Simulation summary

[r²SCAN + spin-orbit coupling] beta-zirconium diiodide, hole carriers (remark: The undoped crystal's own electrons and holes change the coefficient by 10 μV/K or more up to 10¹⁸ per cm³ at 300 K, up to 10²⁰ at 600 K and up to 10²⁰ at 900 K, and the second set's often at heavier doping and lower temperature too. Those values, of which some even have their sign reversed, hang on the gap, and on giving electrons and holes the same relaxation time. r2SCAN usually makes a gap too narrow. HSE06 gives these bands a gap of 0.65 eV): Seebeck coefficient at 600 K (doping 1e+18 per cm³) = -12 μV/K, Seebeck coefficient at 600 K (doping 1e+19 per cm³) = 85 μV/K, Seebeck coefficient at 600 K (doping 1e+20 per cm³) = 218 μV/K, Seebeck coefficient at 600 K (doping 1e+21 per cm³) = 91 μV/K